DFT results

Crystal & Symmetry & Method & Permittivity at 633 nm (ε1) & Permittivity at 633 nm (ε2) \\
\hline
ScZrSe$_{2}$ & Imm2 & r²SCAN & 6.6 & 13 \\